ωB97X-D3(BJ) run on insertion reaction In(CH3)3 + SiHCl → In(SiHClCH3)(CH3)2 in the gas phase finished: entropy change of the reaction at 298 K and 1 bar = -158.1 J/(mol K), ΣZPE(products) − ΣZPE(reactants) = 13.4 kJ/mol
ωB97X-D3(BJ) run on vapor-phase ligand metathesis of Ti(CH3)2Br2 with Al(CH3)3 giving Ti(CH3)3Br and Al(CH3)2Br finished: entropy change of the reaction at 298 K and 1 bar = 17.5 J/(mol K), ΣZPE(products) − ΣZPE(reactants) = -3.1 kJ/mol
ωB97X-D3(BJ) run on the gas-phase ligand exchange ReF6 + TiCl4 → ReClF5 + TiCl3F finished: entropy change of the reaction at 298 K and 1 bar = 21.0 J/(mol K), ΣZPE(products) − ΣZPE(reactants) = 1.5 kJ/mol
ωB97X-D3(BJ) run on F + Al(CH3)3 → HF + Al(CH2)(CH3)2 (abstraction, gas phase) finished: entropy change of the reaction at 298 K and 1 bar = 23.6 J/(mol K), ΣZPE(products) − ΣZPE(reactants) = -8.0 kJ/mol
ωB97X-D3(BJ) run on gas-phase protolysis Rh(EtCp)(cod) + N2H4 → Rh(NH2NH)(cod) + EtCpH, EtCpH: 1-ethylcyclopentadiene, cod: 1,5-cyclooctadiene finished: entropy change of the reaction at 298 K and 1 bar = 28.1 J/(mol K), ΣZPE(products) − ΣZPE(reactants) = -4.1 kJ/mol
ωB97X-D3(BJ) run on vapor-phase ligand metathesis of WH3Cl2 with SiH4 giving WH4Cl and SiH3Cl finished: entropy change of the reaction at 298 K and 1 bar = 18.4 J/(mol K), ΣZPE(products) − ΣZPE(reactants) = -0.5 kJ/mol
ωB97X-D3(BJ) run on Rh(hfac)(CO)2 + NH3 → RhH(hfac)(NH2)(CO)2 (gas phase, oxidative addition), hfac: hexafluoroacetylacetonate finished: entropy change of the reaction at 298 K and 1 bar = -144.4 J/(mol K), ΣZPE(products) − ΣZPE(reactants) = 1.9 kJ/mol
ωB97X-D3(BJ) run on vapor-phase protolysis SnCl2 + CH3CH(CH3)OH -> Sn(CH3CH(CH3)O)Cl + HCl finished: entropy change of the reaction at 298 K and 1 bar = -26.5 J/(mol K), ΣZPE(products) − ΣZPE(reactants) = -10.9 kJ/mol
ωB97X-D3(BJ) run on gas-phase ligand exchange Cu(acac)2 + SiH(CH3)3 → CuH(acac) + Si(CH3)3(OC(CH3)(CHC(CH3)(O))), acac: acetylacetonate finished: entropy change of the reaction at 298 K and 1 bar = 39.0 J/(mol K), ΣZPE(products) − ΣZPE(reactants) = -4.0 kJ/mol
ωB97X-D3(BJ) run on silyl-transfer reaction ZrF4 + Si2Cl6 → Zr(SiCl3)F3 + SiCl3F in the gas phase (remark: an atom bridges the metal and another atom in the product) finished: entropy change of the reaction at 298 K and 1 bar = 26.7 J/(mol K), ΣZPE(products) − ΣZPE(reactants) = 0.8 kJ/mol
ωB97X-D3(BJ) run on vapor-phase ligand metathesis of Ni(CH2CHCH2)2 with GeH4 giving NiH(CH2CHCH2) and GeH3CH2CHCH2 finished: entropy change of the reaction at 298 K and 1 bar = 64.5 J/(mol K), ΣZPE(products) − ΣZPE(reactants) = -0.8 kJ/mol
ωB97X-D3(BJ) run on NbCl5 + PH3 → Nb(PH2)Cl4 + HCl (gas-phase protonolysis) finished: entropy change of the reaction at 298 K and 1 bar = 4.6 J/(mol K), ΣZPE(products) − ΣZPE(reactants) = -0.7 kJ/mol
ωB97X-D3(BJ) run on the gas-phase abstraction RhH(CO)4 + O → Rh(CO)4 + OH finished: entropy change of the reaction at 298 K and 1 bar = 28.5 J/(mol K), ΣZPE(products) − ΣZPE(reactants) = -2.0 kJ/mol
ωB97X-D3(BJ) run on gas-phase reaction MoH2Cp2 + SiH(OSiH3)3 → MoH(Si(OSiH3)3)Cp2 + H2, second reactant: a molecular model of a hydride; surface modeled: silica finished: entropy change of the reaction at 298 K and 1 bar = -76.6 J/(mol K), ΣZPE(products) − ΣZPE(reactants) = -11.9 kJ/mol
ωB97X-D3(BJ) run on vapor-phase ligand metathesis of MoF6 with Ga(CH3)3 giving Mo(CH3)F5 and Ga(CH3)2F finished: entropy change of the reaction at 298 K and 1 bar = 17.7 J/(mol K), ΣZPE(products) − ΣZPE(reactants) = 5.2 kJ/mol
ωB97X-D3(BJ) run on gas-phase addition Ir(Me-amd)(CO)2 + SiH2Cl2 = Ir(Me-amd)(SiH2Cl)Cl(CO)2, Me-amd: N,N'-dimethylacetamidinate (remark: the path may end in a higher isomer of the product) finished: entropy change of the reaction at 298 K and 1 bar = -187.1 J/(mol K), ΣZPE(products) − ΣZPE(reactants) = 5.6 kJ/mol
ωB97X-D3(BJ) run on bimolecular oxidative-addition reaction between PtCl2(CO)2(g) and Cl2(g) producing PtCl4(CO)2(g) (remark: the path may end in a higher isomer of the product) finished: entropy change of the reaction at 298 K and 1 bar = -165.5 J/(mol K), ΣZPE(products) − ΣZPE(reactants) = 4.1 kJ/mol
ωB97X-D3(BJ) run on the gas-phase reaction Ru(C2H5)Cp(CO)2 + Si(NH2)(OSiH3)3 → Ru(NHSi(OSiH3)3)Cp(CO)2 + C2H6, second reactant: a molecular model of an amino group on oxide; surface modeled: silicon oxynitride finished: entropy change of the reaction at 298 K and 1 bar = -59.7 J/(mol K), ΣZPE(products) − ΣZPE(reactants) = -0.6 kJ/mol
ωB97X-D3(BJ) run on Pt(CH3)F(CO)2 + HF → PtF2(CO)2 + CH4 (gas-phase protonolysis) finished: entropy change of the reaction at 298 K and 1 bar = -16.3 J/(mol K), ΣZPE(products) − ΣZPE(reactants) = 4.0 kJ/mol
ωB97X-D3(BJ) run on gas-phase protolysis Pt(CH3)(cod)I + HI → Pt(cod)I2 + CH4, cod: 1,5-cyclooctadiene finished: entropy change of the reaction at 298 K and 1 bar = -16.9 J/(mol K), ΣZPE(products) − ΣZPE(reactants) = 8.8 kJ/mol
ωB97X-D3(BJ) run on vapor-phase ligand metathesis of SiF4 with SiCl(CH3)3 giving SiClF3 and SiF(CH3)3 finished: entropy change of the reaction at 298 K and 1 bar = 13.7 J/(mol K), ΣZPE(products) − ΣZPE(reactants) = -1.3 kJ/mol
ωB97X-D3(BJ) run on vapor-phase ligand metathesis of SiHCl(CH3)2 with AlH3 giving SiH2ClCH3 and AlH2(CH3) finished: entropy change of the reaction at 298 K and 1 bar = 26.2 J/(mol K), ΣZPE(products) − ΣZPE(reactants) = 1.9 kJ/mol
ωB97X-D3(BJ) run on gas-phase addition pathway from WO2Cl2 + HBr to WO(OH)BrCl2 finished: entropy change of the reaction at 298 K and 1 bar = -132.9 J/(mol K), ΣZPE(products) − ΣZPE(reactants) = 12.8 kJ/mol
ωB97X-D3(BJ) run on gas-phase reaction of TaI5 with (CH3)3CNH2 to form Ta((CH3)3CNH)I4 by proton transfer and HI elimination finished: entropy change of the reaction at 298 K and 1 bar = -21.0 J/(mol K), ΣZPE(products) − ΣZPE(reactants) = -15.2 kJ/mol
ωB97X-D3(BJ) run on the gas-phase reaction MoOF4 + SiH3NHSiH3 → MoO(N(SiH3)2)F3 + HF, second reactant: a molecular model of an imide bridge; surface modeled: silicon nitride finished: entropy change of the reaction at 298 K and 1 bar = -24.5 J/(mol K)
ωB97X-D3(BJ) run on the gas-phase ligand exchange Ti(CH3)Cl3 + Al(C2H5)3 → Ti(C2H5)(CH3)Cl2 + Al(C2H5)2Cl finished: entropy change of the reaction at 298 K and 1 bar = 17.8 J/(mol K), ΣZPE(products) − ΣZPE(reactants) = -1.5 kJ/mol
ωB97X-D3(BJ) run on gas-phase silylation Ti(N(CH3)2)2Cl2 + Si2H6 → Ti(N(CH3)2)(SiH3)Cl2 + SiH3N(CH3)2 finished: entropy change of the reaction at 298 K and 1 bar = 16.4 J/(mol K), ΣZPE(products) − ΣZPE(reactants) = 2.3 kJ/mol
ωB97X-D3(BJ) run on metathesis reaction Pt(CH3)2(CO)2(g) + SiH3N(CH3)2(g) → Pt(N(CH3)2)(CH3)(CO)2(g) + SiH3CH3(g) finished: entropy change of the reaction at 298 K and 1 bar = -27.8 J/(mol K), ΣZPE(products) − ΣZPE(reactants) = -0.5 kJ/mol
ωB97X-D3(BJ) run on the gas-phase abstraction Cu(iPr-amd) + Cl → Cu(CH3CH(CH2)NC(CH3)NCH(CH3)CH3) + HCl, iPr-amd: N,N'-diisopropylacetamidinate finished: entropy change of the reaction at 298 K and 1 bar = 16.7 J/(mol K)
ωB97X-D3(BJ) run on silyl-transfer reaction SiH3N(CH3)2 + Si2Cl6 → CH3N(CH3)SiH2SiCl3 + SiHCl3 in the gas phase finished: entropy change of the reaction at 298 K and 1 bar = 6.6 J/(mol K), ΣZPE(products) − ΣZPE(reactants) = 2.4 kJ/mol
ωB97X-D3(BJ) run on vapor-phase ligand metathesis of IrH3F3 with BH3 giving IrH4F2 and BH2F (remark: a species has a lower, rearranged form; a species is a high-lying quartet, not what would really form) finished: entropy change of the reaction at 298 K and 1 bar = 22.1 J/(mol K), ΣZPE(products) − ΣZPE(reactants) = -1.6 kJ/mol
ωB97X-D3(BJ) run on Ga(C2H5)3 + PH3 → Ga(C2H5)2(PH2) + C2H6 (gas-phase protonolysis) finished: entropy change of the reaction at 298 K and 1 bar = 3.0 J/(mol K), ΣZPE(products) − ΣZPE(reactants) = 10.5 kJ/mol